First-principles data

r2SCAN gives Zr₂Pd₃ in Cmcm, no. 63 a cell volume per atom of 17.8 Å³/atom.